Computed values

the reaction CCHC* → CHC* + C* on Ru(10-15); harmonic transition-state theory on RPBE//rev-vdW-DF2; log10 of the forward rate constant in s⁻¹ at 200 °C: 4.7; log10 of the forward rate constant in s⁻¹ at 300 °C: 6.2; log10 of the forward rate constant in s⁻¹ at 400 °C: 7.3; lg(k_rev/s⁻¹) at 300 °C, site-normalised, unit coverages: -0.8